DFT results

* orthorhombic indium monosulfide (Pnnm), P21/c before relaxation: PBE (remark: doubtful: it includes the strain energy of another functional's geometry) energy relative to the Pnnm phase -0.17 meV atom⁻¹
* CdCl2 (P42/mnm): PET-OMat-S (machine-learned potential) energy relative to the Pnnm phase 0.99 meV atom⁻¹
* PtGe2 (P6/mmm): WC (remark: doubtful: it includes the strain energy of another functional's geometry) energy relative to the Pnnm phase 615.1 meV atom⁻¹
* P2TeO8 (C2/m): MACE-MPA-0+D3(BJ) (machine-learned potential) energy relative to the Pnnm phase 30.43 meV atom⁻¹
* fluorite-type strontium chloride (Fm3̄m): r²SCAN energy relative to the Pnnm phase -48.92 meV atom⁻¹
* manganese disulfide (Fd3̄m): PBEsol (remark: doubtful) energy relative to the Pnnm phase 112.4 meV atom⁻¹
* CoTe2 (Pa-3): SevenNet-l3i5 (machine-learned potential) (remark: doubtful: it includes the strain energy of another functional's geometry) energy relative to the Pnnm phase 20.44 meV atom⁻¹
* Al2SiO5 (Cmcm): PBEsol energy relative to the Pnnm phase 74.07 meV atom⁻¹